[B2GP-PLYP-D3(BJ)//ωB97X-D3(BJ)] the gas-phase dissociation Ta(CH2SiMe3)Cl4 → Ta(CH2SiMe3)Cl3 + Cl (remark: not checked against measurements): bond dissociation energy (BDE) at 0 K = 4.03 eV
[RPBE ΔSCF on r²SCAN+rVV10 geometries] adsorbate-free Pd (111) facet, surface Pd atom (bonded to 9 Pd, and to W of the adsorbate; 0.1 Å above the adsorbate-free surface's top heavy atom; one of 3 alike) beside the adsorbed product of the step WF6 → WF5* + F*, adsorbate coverage of 0.95 per nm² (remark: its lab check passed, but had no case like this; the product may have lower forms): Pd 3d5/2 binding energy (referenced to the Fermi level, calibrated to one measured line) = 335.34 eV, Pd 3d5/2 CLS relative to the substrate component = 0.25 eV
[rev-vdW-DF2] uncoated GaN(10-10) substrate, ordered monolayer of the thiol C12H23F3S (R-SH → RS* + H*, R = 12,12,12-trifluorododecyl, H* on a surface anion), coverage 2.43 molecules nm⁻², 2 per surface cell (remark: this kind of calculation missed its lab check): d_SAM (top uncoated-surface atom to top adsorbate atom, excl. H) = 10.1 Å
[r²SCAN+rVV10] Sb cluster of 5 atoms on the hydroxylated α-Al2O3(0001) surface, with 15.3 bridging OH per nm², most stable structure that is 3D or stands on the surface: d_min(Sb-Sb) in the cluster = 2.83 Å, shortest interatomic distance to H in the surface = 2.91 Å, Σq_Bader over the cluster atoms = 0.07 e, cluster-projected net spin moment, Hirshfeld scheme = 1.0 Bohr magnetons, adhesion energy of the cluster to the support, without cluster relaxation energy (positive = attractive) = 0.79 eV
[RPBE//rev-vdW-DF2] the reaction MoOCl4* + H* → MoOCl3* + HCl* on Mo/Si-terminated tetragonal MoSi2(110) (remark: this method puts whole depositions too far uphill): reaction energy relative to isolated adsorbed species, without coadsorbate interactions = 0.39 eV
[HSE06 hybrid DFT] As1 Ga1, defect pair of a Ga vacancy defect and an As-on-Ga antisite defect (v_Ga–As_Ga), spin magnetic moments of 1 and 0 μB in charge states 0 and -1, respectively: (0/-) acceptor level above the valence band = 0.31 eV, (0/-) acceptor level below the conduction band = 1.04 eV
[LAK on r²SCAN geometries] amorphous mixed oxide of indium, gallium and zinc in the atomic proportions 2:3:1, In atom (bonded to 5 O at 2.07 to 2.33 Å), quenched structure 4, no defects (remark: such values missed their lab check, which had only other elements; a learned potential made the glass): ¹¹⁵In quadrupole coupling C_Q (eQV_zz/h) = 207 MHz
[DFT (PBEsol)] Co_6/ML-MoTe2 (ML = monolayer), most favorable adsorption geometry found, cluster unreacted with the surface (remark: the same calculation in r2SCAN+rVV10 missed its lab check; an atom lies within the surface; includes the cost of raising sunken adatoms to the surface; a larger cell may hold a lower, longer shape; rests on an intact structure that is metastable against reacting with the surface): energy gain per atom on clustering of isolated adatoms (positive if clustering is favourable) = -0.63 eV, dissociation energy for loss of one atom as an isolated adatom = -0.47 eV
[RPBE//r²SCAN+rVV10] bulk FeCl2 crystal (C2/m), etch reaction FeCl2(s) + TMEDA(g) → FeCl2(TMEDA)(g) (TMEDA = tetramethylethylenediamine) (remark: only r2SCAN+rVV10 has a lab check's verdict): net reaction energy per atom removed = -0.64 eV
[r²SCAN on r²SCAN+rVV10 geometries] NH-terminated TiN(111) (1 ML of NH on the sites of the next N layer), O atom (bonded to Ti of the surface; accepting an H bond from O) of reacted H2O2 (split into O (on Ti) and H2O (with no bond to the surface)), adsorbate coverage of 1.08 per nm² (remark: an idealized termination; other products may be lower): Q_Bader of O (ground state) = -1.05 e, atoms-in-molecules (AIM) charge on O with the core vacancy present and its charge counted = -0.68 e, ΔN_Bader of the adsorbate (core-hole state minus ground state, overestimates charge transfer) = 0.60
[DD-PBE0 on HSE06 geometries] β-Ga2O3, defect pair of a Ge atom occupying a Ga lattice site and a C atom occupying an O lattice site (Ge_Ga–C_O), charge 0, spin 1/2, on the Ga site with 4 O at a mean 1.84 Å and the O site with 3 Ga at a mean 1.87 Å, about C1 symmetry, nucleus: Ga with 1 C at 1.93 Å and 5 O at 1.97 to 2.20 Å, 1.93 Å from the atom with the most spin: ⁶⁹Ga nuclear quadrupole coupling eQV_zz/h = -53.5 MHz, Voronoi spin population of the atom = 0.001 electrons
[DFT-LDA] wurtzite AlN with Sr on 12.5% of the cation sites and Ge on 12.5% of the cation sites, stress-free, one quasi-random Al36Sr6Ge6N48 cell, lowest unconstrained path found for polarization reversal in 48 formula units (remark: not checked against measurements): ferroelectric switching barrier = 67.2 meV per formula unit
[transition-state theory with Eckart tunneling on CCSD(T)//ωB97X-D3(BJ)] the gas-phase protolysis Ta(CH3)2Cl2I + HI → Ta(CH3)Cl2I2 + CH4 (remark: the same calculation in ωB97M-V missed its lab check on rates; its basis overbinds saddles with such heavy atoms, so the barrier is probably too low): log₁₀ of the rate coefficient in cm³ molecule⁻¹ s⁻¹ at 100 °C in the high-pressure limit = -19.0, log₁₀ of the rate coefficient in cm³ molecule⁻¹ s⁻¹ at 200 °C in the high-pressure limit = -18.0, log₁₀ of the rate coefficient in cm³ molecule⁻¹ s⁻¹ at 300 °C in the high-pressure limit = -17.3, log₁₀ of the rate coefficient in cm³ molecule⁻¹ s⁻¹ at 400 °C in the high-pressure limit = -16.8
[DD-PBE0 on HSE06 geometries] Hf1 O4 Zr1 (Pc, no. 7), defect pair of a Ti atom occupying a Hf lattice site and a Sc atom occupying a Hf lattice site (Ti_Hf–Sc_Hf), polar orthorhombic phase, Hf and Zr in alternate (001) planes, charge 0, spin 1/2, about C1 symmetry, nucleus: O with 1 Ti at 1.86 Å, 1 Zr at 2.26 Å and 1 Hf at 2.41 Å, 2.4 Å from the atom with the most spin (remark: a lower, rearranged state exists; the sign means little, as η is near 1): nuclear quadrupole coupling constant of ¹⁷O = 2.62 MHz
[transition-state theory with Eckart tunneling on r²SCAN-D4//ωB97X-D3(BJ)] gas-phase protolysis MnCp2 + CH3OH → Mn(CH3O)Cp + CpH (remark: the same calculation in ωB97M-V missed its lab check on rates; a ground state's spin is unsure): log₁₀ of the rate coefficient in cm³ molecule⁻¹ s⁻¹ at 100 °C in the high-pressure limit = -15.0, log₁₀ of the rate coefficient in cm³ molecule⁻¹ s⁻¹ at 200 °C in the high-pressure limit = -14.8, log₁₀ of the rate coefficient in cm³ molecule⁻¹ s⁻¹ at 300 °C in the high-pressure limit = -14.6, log₁₀ of the rate coefficient in cm³ molecule⁻¹ s⁻¹ at 400 °C in the high-pressure limit = -14.4
[harmonic transition-state theory on rev-vdW-DF2] decomposition of *CH3OH to *CH3 and *OH on CH2CHCH2-modified Ir(111) (CH2CHCH2 coverage 2.9 nm⁻²), A = 1.03 nm² (remark: this method missed its lab check on clean surfaces' barriers; the program warned about an electronic state; a lower path, on which other bonds change too, may exist): lg(k_fwd/s⁻¹) at 200 °C = -7.7, lg(k_fwd/s⁻¹) at 300 °C = -4.2, lg(k_fwd/s⁻¹) at 400 °C = -1.7, log10 of the reverse rate coefficient in s⁻¹ per surface site at 300 °C, for unit coverages of the reacting species = -4.6, base-10 logarithm of the reaction probability per incident gas molecule at 300 °C, if not blocked by the layer = -15.6